Calculated properties

1. Ru(cyclo[C(CHCH3)CHCHCHCH])(dmpd) adsorbed on Ru(0001), dmpd: 2,4-dimethylpentadienyl: optB88-vdW//rev-vdW-DF2 (remark: the same calculation in rev-vdW-DF2 missed its lab check) formation energy with Ru(s), CH4(g) and H2(g) as reference states 10.67 eV
2. clean Mo(110), reaction MoO2Cl2 → MoO2Cl* + Cl* at a full inhibitor layer of butylphosphonic acid (bound by BuPO3H2 → PC4H10O3* + ½ H2; 5.9 per nm²), 1.54 nm² of surface per supercell: optB88-vdW//r2SCAN+rVV10 (remark: not checked against measurements; from a constrained structure, not a true saddle; its electronic state is in doubt; the inhibitors move aside, over an unknown barrier) transition-state energy referenced to the reactants at infinite separation 5.15 eV
3. shorted FeCAP made of (111)-oriented Pca21 Hf0.5Zr0.5O2 and Ru(0001) electrodes, 6 cation planes thick, ordered alloy, hcp Ru strained to fit the film, abrupt single-domain model, polarization counted from cubic fluorite, with 1/2 O removed and 1/2 F added for each outermost cation at its top interface, polarized away from the top interface, at the interface that the polarization points away from: r2SCAN+rVV10 (remark: not checked against measurements) interfacial Hf–Ru contact density (Hf in the film, Ru in the electrode) 15.5 per nm², d_min(Hf_film–Ru_electrode) 2.91 Å, mean contact distance between the film's hafnium and the electrode's ruthenium atoms 3.44 Å, interfacial Zr–Ru contact density (Zr in the film, Ru in the electrode) 13.3 per nm², d_min(Zr_film–Ru_electrode) 2.92 Å, mean contact distance between the film's zirconium and the electrode's ruthenium atoms 3.35 Å
4. amorphous InGaZnO4 (cooled at 3 K/ps), O atom (bonded to 1 Ga and 2 Zn; 2.58 Å from the defect) at interstitial H (charge -1; as H on metal; nearest metals Zn at 1.7 Å, Zn at 1.9 Å, In at 2.2 Å, Ga at 2.7 Å and Ga at 3.1 Å): r2SCAN (remark: not checked against measurements; a learned potential made the glass; usually not the lowest form at this charge; includes a lasting rearrangement of the glass; without the cell's charged background, about 0.2 eV higher per unit of positive charge; with the core hole its sign may differ) initial-state chemical shift of the O 1s binding energy from its mean in the defect-free film -0.42 eV, initial-state contribution to the O 1s binding energy shift, referenced to the same atom with no defect present -0.13 eV
5. the gas-phase dissociative electron attachment e⁻ + SO2F → SOF⁻ + O: ωB97M-V//ωB97X-D3(BJ) (remark: not checked against measurements) thermochemical threshold at 0 K 2.25 eV
6. pair of neutral O and Cl atoms in vacuum, most stable electronic state found, E = 0 for the dissociated atoms: scalar-relativistic r2SCAN (remark: not checked against measurements) two-body interaction energy at 0.35 Å separation 907.5 eV, two-body interaction energy at 0.4 Å separation 651.2 eV, two-body interaction energy at 0.45 Å separation 484.7 eV, two-body interaction energy at 0.5 Å separation 371.9 eV, two-body interaction energy at 0.6 Å separation 224.6 eV, two-body interaction energy at 0.7 Å separation 126.3 eV
7. a-Si3N4 with 4.3 NH2/nm² and 4.3 NH/nm², reaction Mo(CO)6 → Mo(CO)5* + CO at a full inhibitor layer of HCOOH (bound by HCOOH + NH2* → CHO2* + NH3; 4.3 per nm²), 1.16 nm² of surface per supercell: optB88-vdW//r2SCAN+rVV10 (remark: not checked against measurements; its edge-sharing tetrahedra may be unusually reactive; one patch of a glass that a learned potential made; the slab has a lower form) ΔEr for forming the adsorbed products from the non-interacting reactants 0.29 eV
8. amorphous InGaO_x (In/Ga = 2/1), hydroxyl's O at interstitial H (charge +1): LAK ΔSCF on r2SCAN geometries (remark: a learned potential made the glass; without the cell's charged background, about 0.2 eV higher per unit of positive charge; some sites include a lasting rearrangement of the glass) ΔEB(O 1s) relative to the O average in the defect-free film (mean of 8 sites) 1.70 eV, O 1s BE shift vs. the defect-free film's O mean (lowest of 8 sites) 1.21 eV, O 1s core-level binding energy shift relative to the O average in the defect-free film (maximum over 8 sites) 2.20 eV, mean O 1s core-level binding-energy shift over the 3 sites bonded to 3 In (relative to the O mean in the defect-free film) 1.75 eV, O 1s core-level binding energy shift relative to the O average in the defect-free film, averaged over the 3 sites bonded to 1 In and 2 Ga 1.92 eV
9. Si (silicon), nearest-neighbor B_{Si}–C_{i} pair, charge 0, spin 1/2, about C2v symmetry, nucleus: Si with 1 C at 1.87 Å and 3 Si at 2.34 to 2.44 Å, 1.87 Å from the atom with the most spin, mean of 2 alike: r2SCAN on HSE06 geometries (remark: the isotropic part lacks core polarization) ²⁹Si Fermi contact term 29.0 MHz, b(²⁹Si) (A∥ = a + 2b) 0.63 MHz
10. conversion of Al(N(CH3)2)3* and RhF6* into Al(N(CH3)2)3F* and RhF5* on aluminum/rhodium-terminated RhAl(110): optB88-vdW//rev-vdW-DF2 (remark: this method puts whole depositions too far uphill) ΔEr (each adsorbed species calculated separately) -3.81 eV
11. gaseous SiI3OCH3, 10 Pa in 100 Pa of N2: unimolecular rate theory on CCSD(T)//PBE0-D3(BJ) (remark: the same calculation in ωB97M-V missed its lab check on main-group rates) upper-limit log10 k_tot (k_tot in s⁻¹), single-step unimolecular dissociation, all channels, 100 °C -23.8, upper-limit log10 k_tot (k_tot in s⁻¹), single-step unimolecular dissociation, all channels, 200 °C -15.2, upper-limit log10 k_tot (k_tot in s⁻¹), single-step unimolecular dissociation, all channels, 300 °C -9.5, upper-limit log10 k_tot (k_tot in s⁻¹), single-step unimolecular dissociation, all channels, 400 °C -5.6, temperature for an upper-limit total one-step unimolecular decomposition rate of 0.01 s⁻¹ 525 °C
12. the gas-phase reaction SbMe2(OH) → SbMe2 + OH: PBE0-D3(BJ) interatomic distance from antimony to the oxygen atom of the leaving ligand in the reactant 1.982 Å, total Mayer-Wiberg bond order to the leaving ligand 0.76, relaxed force constant of the breaking bond 301 N/m, Σq_Bader over the atoms of the leaving ligand, reactant state -0.64 e, electronic dissociation energy to unrelaxed fragments 348 kJ mol⁻¹
13. a 5-atom W cluster on bare TiN(111), ending in Ti, unreacted with the surface: r2SCAN+rVV10 (remark: this method missed its lab check; the program warned about an electronic state; the slab's magnetism may be an artefact) energy of the heaped or upright form less the flat-lying form 1.10 eV
14. gas-phase dissociation InEt2(hmds) → InEt2 + hmds, hmds: bis(trimethylsilyl)amido: B2GP-PLYP-D3(BJ)//ωB97X-D3(BJ) (remark: not checked against measurements) bond dissociation energy at 0 K 3.82 eV
15. O3 on α-cristobalite SiO2 (101) with 4.9 F per square nanometre, molecularly adsorbed at 0.61 per nm²: rev-vdW-DF2//r2SCAN+rVV10 (remark: not checked against measurements) ΔE_ads (negative means binding) -0.20 eV
16. (01-12) GaF3 at the fivefold site, reaction Ga* + 3 F* + 3 HNMe2(g) → Ga vacancy + Ga(NMe2)3(g) + 3 HF(g) at a top Ga atom (originally bonded to 5 F), periodic surface cell, 2.01 nm² in area: r2SCAN+rVV10 (remark: this method missed its lab check on which materials etch) ΔE_overall per atom removed 6.27 eV